DFT results

Formula; Symmetry; Functional; Heat of formation [eV per atom]
Bi2LaNa3; P-3m1; r2SCAN+rVV10; -0.73